Task: estimate the HSE result for a H_{i} center in alpha-zinc thioaluminate.
Answer: trap level E_t − E_v (+/-) 2.34 eV and trap depth E_c − E_t (+/-) 1.09 eV

Task: estimate the r²SCAN result for the (V_{In}–Cd_{In}) defect complex in zincblende indium phosphide (space group F-43m) (remark: Cd_In–v_In can rearrange into a lower defect; at or just beyond a band edge in HSE06).
Answer: trap level E_t − E_v (3-/4-) 1.19 eV

Task: estimate the HSE result for a Zr_{La} center in beta-La2WO6 (site 4a at 0.07 0.08 0.92) (remark: further charges may be stable).
Answer: trap level E_t − E_v (2+/+) 1.05 eV, trap depth E_c − E_t (2+/+) 3.69 eV, trap level E_t − E_v (+/0) 3.92 eV and trap depth E_c − E_t (+/0) 0.83 eV

Task: estimate the HSE result for O vacancy in SrHfSi3O9 (space group P-6c2) (site 6k at 0.42 0.29 0.25) (remark: further charges may be stable).
Answer: trap level E_t − E_v (2+/0) 2.65 eV and trap depth E_c − E_t (2+/0) 3.90 eV

Q: What does DD-RSH-CAM give for a K_{Ba} center in Ba2Bi2O7 (space group Imma) (site 4c at 0.25 0.25 0.25)?
A: The trap level E_t − E_v (+/0) is 1.13 eV, the trap depth E_c − E_t (+/0) is 1.17 eV, the trap level E_t − E_v (0/-) is 1.40 eV and the trap depth E_c − E_t (0/-) is 0.90 eV.

Q: What does HSE give for a N_{P} center in Ba3SnP3 (space group P21/c) (site 4e at 0.34 0.03 0.08) (remark: further charges may be stable)?
A: The trap level E_t − E_v (0/2-) is 1.01 eV and the trap depth E_c − E_t (0/2-) is 0.37 eV.

Task: estimate the HSE result for an Al_{Ti} center in barium hexafluorotitanate (space group R-3m) (remark: further charges may be stable).
Answer: trap level E_t − E_v (0/-) 1.43 eV and trap depth E_c − E_t (0/-) 5.28 eV

Task: estimate the r2SCAN with HSE06 band edges result for a Pm_{Sr} center in Sr3Mg2Cu2As4 (space group P-3m1) (site 1a at 0 0 0) (remark: 4f levels left out).
Answer: trap level E_t − E_v (+/0) 0.66 eV, trap depth E_c − E_t (+/0) 0.34 eV, trap level E_t − E_v (0/-) 0.93 eV and trap depth E_c − E_t (0/-) 0.07 eV